First-principles data

compound & case & method & remark & optical permittivity along a & optical permittivity along b & optical permittivity along c \\
\hline
rock-salt MgO & (001) film clamped to the lattice of TiN, space group Fm-3m, pseudocubic axes a ≤ b & DFT (PBEsol) & the same calculation in PBEsol on the r2SCAN+rVV10 structure missed its lab check; functionals give different space groups & 3.17 & 3.17 & 3.18 \\
Hf-substituted anatase TiO$_{2}$ (1 Hf on Ti sites per 8 formula units) & (101) film at +2% biaxial strain, space group P1, the ideal anatase cell's axes & DFT-LDA & the same calculation in PBEsol on the r2SCAN+rVV10 structure missed its lab check & 6.66 & 6.35 & 5.92 \\
TiO$_{2}$ (anatase, 8 f.u.) with 2 of the Ti sites occupied by Al and 1 of the O sites vacant & lowest arrangement found, (001) film at +2% biaxial strain, space group P-1, the ideal anatase cell's axes a ≤ b & PBEsol on r2SCAN+rVV10 geometries & this method missed its lab check & 5.40 & 5.38 & 5.44 \\
rutile TiO2 & (100) film at +3% biaxial strain, space group Pnn2, the ideal rutile cell's axes & DFT (PBEsol) & the same calculation in PBEsol on the r2SCAN+rVV10 structure missed its lab check & 6.92 & 7.39 & 7.93 \\